Computed values

[DFT (r2SCAN)] C8H14O6 (P21, no. 4): r2SCAN Eg w/o SOC = 6.25 eV